Computed values

r2SCAN meta-GGA predicts that a Ga atom (bonded to 5 O; 3.51 Å from the defect) at an O vacancy holding two H (charge +2; as one H on metal and a hydroxyl; the missing O was bonded to 2 Ga and 1 Zn; nearest metals Ga at 1.7 Å, Zn at 2.0 Å, Ga at 2.5 Å, Zn at 2.9 Å and Ga at 3.1 Å) in amorphous Ga-Zn oxide (Ga:Zn = 2:1) (remark: such values missed their lab check; a learned potential made the glass; includes a lasting rearrangement of the glass) has a ⁷¹Ga quadrupole coupling constant (C_Q) of -13.5 MHz and an electric field gradient asymmetry parameter of 0.70.
r2SCAN meta-GGA gives a Ga atom (bonded to 4 O; 3.52 Å from the defect) at an O vacancy with one H 2.9 Å away (charge -1; as H on metal; the missing O was bonded to 3 Ga; the metals nearest to the vacant site are Ga at 1.3 Å, Ga at 1.6 Å, Ga at 2.6 Å, Ga at 3.5 Å and Ga at 3.5 Å) in amorphous Ga2O3 (remark: such values missed their lab check; a learned potential made the glass; metals trap two of the electrons) a ⁷¹Ga quadrupole coupling constant (C_Q) of -21.1 MHz and an electric field gradient asymmetry parameter of 0.57.
HSE06 on r²SCAN geometries gives a Ga atom (bonded to 4 O; 3.94 Å from the defect) at interstitial H (charge +1; as a hydroxyl; nearest metals Ga at 2.2 Å, Ga at 2.4 Å, Ga at 2.7 Å, Ga at 2.7 Å and Ga at 2.8 Å) in amorphous In-Ga mixed oxide with a molar In-to-Ga ratio of 1:2 (remark: such values missed their lab check; a learned potential made the glass; includes a lasting rearrangement of the glass) a ⁷¹Ga quadrupole coupling constant (C_Q) of 22.0 MHz.
HSE06 on r²SCAN geometries predicts that a Ga atom (bonded to 4 O and 1 H; to 4 O without the defect; 1.74 Å from the defect) at an O vacancy with two H 2.7 and 4.2 Å away (charge +2; as one H on metal and a hydroxyl; the missing O was bonded to 3 Ga; the metals nearest to the vacant site are Ga at 2.0 Å, Ga at 2.1 Å, Ga at 2.4 Å, Ga at 2.8 Å and Ga at 3.4 Å) in amorphous Ga-Zn mixed oxide with a molar Ga-to-Zn ratio of 5:1 (remark: such values missed their lab check; a learned potential made the glass; the sign means little, as η is near 1) has a ⁷¹Ga quadrupole coupling constant (C_Q) of -18.5 MHz.